First-principles data

We ran PET-MAD-S 1.6 (machine-learned potential) on the (11-20) surface of MgCdSeTe (R3m) (4.4 Å film) and found that its surface energy σ is 0.30 J/m².
When a (100)-oriented sodium iodate surface (#62) (6.4 Å thick layer) is calculated with HSEsol (remark: doubtful: it includes the strain energy of another functional's geometry), the surface energy σ is 0.32 J/m².
When the (100) surface of Cs2MnF2Cl4 (I4/mmm) (3.4 Å film) is calculated with r2SCAN, the surface energy σ is 0.16 J/m².
When a (010)-oriented AlCoMnB$_2$ surface (#38) (8.7 Å thick layer) is calculated with HSEsol (remark: doubtful: it includes the strain energy of another functional's geometry), the surface energy σ is 3.37 J/m².
We ran HSE06 on a (101)-oriented Co$_3$TaTi$_2$ surface (#123) (8.2 Å thick layer) (remark: doubtful: it includes the strain energy of another functional's geometry) and found that its surface energy σ is 2.46 J/m².
We ran PBEsol on a (11-20)-oriented iridium trifluoride surface (#167) (4.9 Å thick layer) and found that its surface energy σ is 1.19 J/m².
We ran AM05 on a (001)-oriented NaPoSe$_2$ surface (#141) (11.9 Å thick layer) (remark: doubtful: it includes the strain energy of another functional's geometry) and found that its surface energy σ is 0.35 J/m².
We ran WC on the (10-11) surface of YBiO3 (R-3) (9.8 Å film) and found that its surface energy σ is 0.94 J/m².
When the (10-10) surface of Ti3Cu4Ge2 (P-62m) (10.6 Å film) is calculated with r2SCAN+rVV10 (remark: doubtful: it includes the strain energy of another functional's geometry), the surface energy σ is 2.28 J/m².
We ran HSE06 on a (110)-oriented ZnRu$_5$Nb$_4$ surface (#123) (8.9 Å thick layer) (remark: doubtful: it includes the strain energy of another functional's geometry) and found that its surface energy σ is 2.14 J/m².
When a (100)-oriented Zn$_3$Se$_2$Te surface (#119) (8.2 Å thick layer) is calculated with MACE-MPA-0 (machine-learned potential), the surface energy σ is 0.24 J/m².
We ran PET-OMAD-S (machine-learned potential) on a (101)-oriented ordered NbW$_{0.2}$Mo$_{0.8}$ surface (#123) (9.4 Å thick layer) and found that its surface energy σ is 3.16 J/m².